Calculated properties

a-InGaZnO₄, O atom (bonded to 1 In, 1 Ga and 2 Zn; to 1 In, 1 Ga and 1 Zn without the defect; 3.89 Å from the defect) at interstitial H (charge +1; as a hydroxyl; nearest metals Zn at 2.3 Å, In at 2.5 Å, In at 2.6 Å, Ga at 2.8 Å and Zn at 3.0 Å) by HSE06 on r2SCAN geometries (remark: such values missed their lab check; a learned potential made the glass) -> quadrupole coupling C_Q of ¹⁷O -2.85 MHz